First-principles data

DLPNO-CCSD(T)/CBS//B3LYP-D4 plus ωB97M-V/SMD solvation with no outer waters gives [CrO2(OH)2](aq) + H2O2(aq) = [CrO2(O2)(H2O)](aq) + H2O (ligand, in any protonation state: peroxide) (remark: not checked against measurements, and ωB97M-V/SMD's mean absolute error on binding constants is 8.1 log units; a large T1 diagnostic) a log10(Keq) at T = 25 °C of 6.7.
PBE0-D3(BJ)/SMD//B3LYP-D4 with 12 explicit outer waters gives the aqueous equilibrium [As(OH)3] + C2H2O4 ⇌ [As(C2O4)(OH)(H2O)] + H2O (ligand, in any protonation state: oxalate) (remark: not checked against measurements, and ωB97M-V/SMD's mean absolute error on binding constants is 1.8 log units; a structure keeps a stray imaginary mode) a log10(Keq) at T = 25 °C of -4.5.